KAg3ZrSe2S2 (Cmm2), +3% biaxial strain in the (001) plane, other dimensions held by AM05 => directionally averaged hole effective mass (harmonic mean) 0.963 mₑ
Ti3VN4 (Cmmm), -2.25% (001) biaxial strain, out-of-plane dimension fixed by rSCAN => density of states within about 0.2 eV of the Fermi energy 0.443 states/eV per atom
MoPd8 (I4/mmm), -1.5% (001) biaxial strain by PBEsol (remark: doubtful: the average over energy may be far from the value at the Fermi level itself, and can even change the other way) => density of states within about 0.2 eV of the Fermi energy 0.872 states/eV per atom
Hf2Zr2C3O (R-3m), at a pressure of 15 GPa by PBEsol => mean atomic volume 11.6 A^3/atom
LaRhPtSi2 (P4/nmm) by r2SCAN+rVV10 => density of states within about 0.2 eV of the Fermi energy 0.364 states/eV per atom
Li4Sc2Al2Se3S5 (P1) by PET-MAD-S 1.6+D3(BJ) (machine-learned potential) => shear modulus (VRH average) 15.08 GPa, aggregate Young's modulus Y (VRH) 40.28 GPa, Hill-averaged Poisson ratio 0.336, polycrystalline longitudinal sound velocity 4.789 km/s, aggregate shear-wave velocity VS 2.380 km/s, Debye temperature derived from elastic moduli 283.0 K
InB3N3P (Amm2), at a pressure of 4 GPa by GFN1-xTB (tight binding) (remark: doubtful: it relaxed to a cell whose proportions differ from the given one's by over 8%) => density of states within about 0.2 eV of the Fermi energy 0.308 states/eV per atom
Cs2Ag3I2Br3 (C2/m) by HSE06 => calculated smallest valence-to-conduction band gap at the same k-point 3.561 eV
BaSrZn2Sn2 (P-3m1) by LDA => density of states within about 0.2 eV of the Fermi energy 0.264 states/eV per atom
Sr4Hf3O10 (I4/mmm), at a pressure of 15 GPa by PBEsol => calculated smallest valence-to-conduction band gap at the same k-point 3.767 eV
MnNiSeS (Pmm2), +1% uniaxial strain parallel to [010] by HSE06 => density of states within about 0.2 eV of the Fermi energy 0.243 states/eV per atom, mean Fermi velocity ⟨vF⟩ 6.963 10⁵ m/s
Cd3GeS3Te (Amm2), keeping the Cd3SnS3Te lattice by HSE06+BSE => median optical excitation energy 3.343 eV